- BaPt3 in R-3m, (11-20) surface, 4.5 Å film: DFT (r2SCAN) work function 4.4 eV
- WPt3(0 0 1) surface in Pmmn, 9.7 Å slab: HSEsol+SOC (remark: doubtful: it includes the strain energy of another functional's geometry) specific surface energy 2.3 J m⁻²
- Mg3Pt3In2 in P6_3/mcm, neutral magnesium-on-indium antisite defect (MgIn), 32-atom cell, μi = μi(pure element): DFT (PBEsol) ΔEf -0.5 eV
- AuSiAs in P1, bismuth incorporated on the silicon sublattice (BiSi) (site 2 of 2), 1 of 12 replaced: mBEEF (remark: doubtful: it includes the strain energy of another functional's geometry) substitution energy E_sub 1.3 eV
- Al2Si2P3Br3 in P31m, 2D form, layer number N = 1: sX-LDA (remark: doubtful) VBM depth below vacuum 6.6 eV
- Ba5Ag in P4/mmm, (110) surface, 11.7 Å film: DFT (PBEsol) work function 2.4 eV
- epsilon-InSe, bismuth incorporated on the selenium sublattice (BiSe) (site 1 of 2), 1 of 16 replaced: r2SCAN+D4 (remark: doubtful) total spin magnetic moment of the cell 0.333 μ_B, maximum atom-resolved spin moment 0.033 μ_B
- rocksalt TiN, rhodium incorporated on the titanium sublattice (RhTi), 1 of 16 replaced: DFT (r2SCAN) substitution energy E_sub 5.9 eV
- BaCa5As6 in Amm2: DFT (r2SCAN) ΔHf -1.2 eV per atom
- TiCoSi in P-62m, Mn substituting for Si (next to 6 Co and 3 Ti), 1 in 9: hybrid DFT (HSE06) mean density of states in a window of roughly ±0.4 eV centred on EF 0.371 states/eV per atom, spin polarization near the Fermi level 3.31 %, total spin magnetic moment of the cell 11.34 μ_B, maximum atom-resolved spin moment 3.389 μ_B
- V2S in P4/nmm, sheet, 2 layers: DFT (LDA) cleavage energy 0.6 J m⁻²
- Ti3Al2 in R-3m, zirconium incorporated on the titanium sublattice (ZrTi) (next to 7 Al and 7 Ti), 1 of 21 replaced: DFT (r2SCAN) cell parameter a 4.501 Å, lattice parameter c 14.27 Å, average nearest-neighbor distance at the 14-coordinate dopant site 3.013 Å, relative change in volume per atom 1.142 %